Computed values

Q: What does DFT (r2SCAN) give for GaNiHf6Sb [P-6, no. 174]?
A: The volume is 19.8 Å³ per atom.

Task: estimate the r2SCAN+rVV10 with HSE06 band edges result for Fm-3m SnTe(110) on Cmce BaSiN2(010).
Answer: valence offset (film less substrate) 0.114 eV and conduction offset (film less substrate) -3.77 eV

Q: What does HSE06 + spin-orbit coupling give for an In0.375Al0.625As0.625Sb0.375/In0.4375Al0.5625As0.6875Sb0.3125 heterostructure, coherently strained to (001)-oriented In0.125Al0.875Sb?
A: The electron barrier from the first layer into the second is -0.110 eV, the hole barrier from the first layer into the second is -0.0318 eV, the calculated first layer's gap is 0.940 eV and the calculated second layer's gap is 0.799 eV.

Q: What does r2SCAN+rVV10 give for Fm-3m BaTe(100) on Fm-3m GeTe(111)?
A: The work of separation is 0.446 J/m², the shortest distance across is 2.87 Å and the interface dipole is -0.935 eV.